Computed values

Task: estimate the PBEsol result for Na3NO3Se [No. 161] (at the lattice parameters of Ag3NO3Se).
Answer: bulk elastic modulus 34 GPa

Q: What does r²SCAN give for W2GaC [No. 194]?
A: The atomic volume is 13.2 Å3/atom.

Task: estimate the r²SCAN+D3(BJ) result for C4H3F2N [No. 61] (P = 2 GPa).
Answer: hole eff. mass (directional harmonic avg.) 2.052 m0

Task: estimate the BEEF-vdW result for TaNb [No. 25].
Answer: atomic volume 18.3 Å3/atom

Q: What does SevenNet-0 (machine-learned potential) give for YNiPb [No. 194]?
A: The atomic volume is 22.2 Å3/atom.

Task: estimate the PBEsol result for MgPbHg6Se8 [No. 6] (at the lattice parameters of CdPbHg6Se8).
Answer: strong optical absorption onset E_onset at 10 μm⁻¹ 1.505 eV, optical reflectivity at a wavelength of 589 nm 31.00 %, RI at 589 nm 3.252, absorption index k at 589 nm 0.879, RI at 193 nm 1.867 and absorption index k at 193 nm 1.895

Task: estimate the PET-MAD-S 1.6 (machine-learned potential) result for Ta3Nb7 [No. 12].
Answer: lowest q = 0 optical phonon frequency ν_opt (minus sign if imaginary) 75.12 cm^-1

Q: What does HSE06 give for scandium(III) sulfide [No. 70] (-1.6% uniaxial deformation along [001])?
A: The lattice constant a is 7.462 Å, the cell length b is 10.43 Å, the c-axis length is 21.73 Å, the mass density is 2.923 g/cc, the mean nearest-neighbour distance is 2.554 Å and the smallest first-neighbour distance of scandium is 2.551 Å.
When unstrained Sc2S3 (orthorhombic, Fddd) is measured, the density is 2.91 g/cm³ (298 K).

Task: estimate the PBEsol result for pentacopper silicide [No. 12].
Answer: density of states within about 0.2 eV of the Fermi energy 0.293 states/eV per atom

Q: What does HSE12 give for bismuth monotelluride [No. 225]?
A: The mean Fermi velocity ⟨vF⟩ is 12.78 10⁵ m/s.

Task: estimate the EAM (force field) result for PdPt4Ni3 [No. 139].
Answer: VRH shear modulus G 60.77 GPa, Hill Young's modulus EH 167.5 GPa, single-crystal elastic constant C11 289.1 GPa, single-crystal elastic constant C12 201.4 GPa, single-crystal elastic constant C13 206.9 GPa and single-crystal elastic constant C33 263.3 GPa

Task: estimate the PBEsol result for SrCa5Se6 [No. 12].
Answer: calculated electronic band gap 1.93 eV